First-principles data

[DFT (r2SCAN)] orthorhombic B3BeTi2 (Pmm2), (0 1 2)-oriented surface: E_surf = 3.11 J m⁻²
[DFT (r2SCAN)] scheelite-type barium molybdate, (1 0 1)-oriented surface: E_surf = 0.54 J m⁻²
[DFT (r2SCAN)] trigonal Ba8HfO48Pt7Te8 (P312), (10-10)-oriented surface (remark: may be polar): E_surf = 1.35 J m⁻²
[DFT (r2SCAN)] hexagonal AlC3Hf4 (P63/mmc), (10-11)-oriented surface: E_surf = 2.33 J m⁻²
[DFT (r2SCAN)] monoclinic CuGeSc2 (P21/m), (0 1 1)-oriented surface: E_surf = 1.35 J m⁻²
[DFT (r2SCAN)] orthorhombic AlHf (Pnma), (1 1 0)-oriented surface (remark: perhaps lowered by a distortion): E_surf = 1.95 J m⁻²
[DFT (r2SCAN)] hexagonal SSb3Sc5 (P63/mcm), (10-11)-oriented surface: E_surf = 0.97 J m⁻²
[DFT (r2SCAN)] Sr2InGe (P21/m), (10-1) surface: E_surf = 0.40 J m⁻²
[DFT (r2SCAN)] tetragonal Ge2PrRh2 (I4/mmm), (0 0 1)-oriented surface: E_surf = 1.23 J m⁻²
[DFT (r2SCAN)] triclinic BaLa17O36Sc6 (P1), (0 0 1)-oriented surface: E_surf = 0.97 J m⁻²
[DFT (r2SCAN)] tetragonal Al12Ca (I4/mmm), (2 1 1)-oriented surface: E_surf = 0.90 J m⁻²
[DFT (r2SCAN)] hexagonal Na2O3Re (P63/mcm), (10-10)-oriented surface: E_surf = 0.59 J m⁻²
[r²SCAN+rVV10] cubic CLu3Sn (Pm-3m), (2 1 0)-oriented surface: E_surf = 1.77 J m⁻²
[DFT (r2SCAN)] monoclinic NiPtSi2 (P21/m), (0 0 1)-oriented surface, spin-restricted: E_surf = 1.58 J m⁻²
[DFT (r2SCAN)] ScPtP (P-6m2), (10-11) surface: E_surf = 1.18 J m⁻²
[DFT (r2SCAN)] Cu3Ir3S8 (R-3m), (0001) surface: E_surf = 0.58 J m⁻²
[DFT (r2SCAN)] tetragonal In2ScSn (P4/mmm), (0 0 1)-oriented surface: E_surf = 0.61 J m⁻²
[DFT (r2SCAN)] CaGa (R-3m), (0001) surface: E_surf = 0.38 J m⁻²
[r²SCAN+rVV10] ZnMn3Te4 (P-43m), (110) surface: E_surf = 0.50 J m⁻²
[r²SCAN+rVV10] cubic Li2PdSb (Fm-3m), (1 1 1)-oriented surface: E_surf = 0.62 J m⁻²
[DFT (PBEsol)] orthorhombic MgZr8 (Cmcm), (0 2 1)-oriented surface (remark: perhaps lowered by a distortion): E_surf = 1.75 J m⁻²
[DFT (r2SCAN)] Zn16PSe15 (Cm), (021) surface: E_surf = 0.40 J m⁻²
[DFT (r2SCAN)] orthorhombic LaOSn (Cmcm), (1 1 0)-oriented surface (remark: perhaps lowered by a distortion): E_surf = 0.56 J m⁻²
[r²SCAN+rVV10] tetragonal Ag2Se4SiZn (I-4), (1 0 1)-oriented surface (remark: perhaps lowered by a distortion): E_surf = 0.50 J m⁻²